DD-PBE0 run on molecular O2 interstitial defect in low-density a-InGaZnO4 (5.24 g/cc), at a void-edge site hosting molecular O2 (S = 1) at q = 0, neither O coordinated to a metal (remark: a learned potential made the glass; not checked against measurements, and a related check on crystals missed; one site in one model; includes a lasting rearrangement of the glass) finished: transition level below conduction band (0/-2) = 0.86 eV, transition level below conduction band (0/-1) = 1.05 eV, transition level below conduction band (-1/-2) = 0.67 eV
DD-PBE0 run on peroxide defect formed by hole self-trapping (charge state +2) in a-In2O3, within a few Å of a VBM O site, initial bonds: O–In 2.06 Å, O–In 2.10 Å, O–In 2.12 Å (remark: a learned potential made the glass; not checked against measurements, and a related check on crystals missed; one site in one model; includes a lasting rearrangement of the glass) finished: transition level below conduction band (+2/0) = 1.30 eV, transition level above valence band (+2/0) = 1.20 eV